Within RPBE, W in Im-3m (under a constant hydrostatic pressure of 8 GPa, in shear on (112) along [-1-11], other stresses relaxed, stress and strain counted from the hydrostatic state) is found to have a Cauchy shear stress τ under 19.2% shear deformation of 17.8 GPa and a Cauchy shear stress τ under 21% shear deformation of 17.1 GPa.
Within DFT-r2SCAN, an ordered alloy with B on 1 of 8 Si sites in Si in Fd-3m (neutral Si7B cell of symmetry P-43m, in shear on (111) along [11-2], other stresses relaxed) is found to have a Cauchy shear stress τ under 38.5% shear deformation of 7.85 GPa.
cubic Pt in Fm-3m, No. 225 (under (110)[001] shear, all other stress components relaxed) was studied in RPBE (remark: sensitive to the electronic smearing; past the first instability in r2SCAN), where its Cauchy shear stress τ under 7% shear deformation equals 3.43 GPa, its Cauchy shear stress τ under 10.5% shear deformation equals 4.60 GPa, its Cauchy shear stress τ under 14% shear deformation equals 5.34 GPa, its Cauchy shear stress τ under 16% shear deformation equals 5.45 GPa, its Cauchy shear stress τ under 17.5% shear deformation equals 5.38 GPa and its Cauchy shear stress τ under 19.2% shear deformation equals 5.20 GPa.
An ordered alloy with Ga substituting for 1 of 4 In atoms in InP in F-43m, No. 216 (neutral In3GaP4 supercell, space group P-43m, (111)[11-2] shear, all other stress components relaxed) was studied in DFT-PBEsol, where its Cauchy shear stress τ under 1.4% shear deformation equals 0.39 GPa, its Cauchy shear stress τ under 3.5% shear deformation equals 0.94 GPa, its Cauchy shear stress τ under 7% shear deformation equals 1.77 GPa, its Cauchy shear stress τ under 10.5% shear deformation equals 2.47 GPa, its Cauchy shear stress τ under 14% shear deformation equals 3.05 GPa and its Cauchy shear stress τ under 17.5% shear deformation equals 3.52 GPa.